Calculations on the band of the Si-H stretch of SiH bonded to three Si (one mode per cell) at the reacting site after the step AsH3(g) → AsH2* + H* (at the two atoms of one dimer (bare Si and bare Si)) on (2×1) reconstruction of clean Si(001) (supercell cross-section 2.4 nm²) with r²SCAN+rVV10 (remark: the product may have lower forms) yield a bond length averaged over the stretching bonds of 1.491 Å and an interatomic force constant along the bond axis, from the Cartesian Hessian of 16.2 eV/Å².
Calculations on the band of the Si-O stretch of OH bonded to Si (mixed with the motion of the slab's own bonds; bend of OH bonded to Si; the highest in wavenumber of 3 such; one mode per cell) at the reacting site after the step O-H* + Si(nPr)(OMe)3 → O-Si(nPr)(OMe)2* + MeOH on Q³ α-cristobalite SiO$_2$(101) surface (4.9 SiOH nm⁻²) (supercell cross-section 1.6 nm²) with DFT (PBEsol) (remark: the product may have lower forms) yield a bond length averaged over the stretching bonds of 1.613 Å.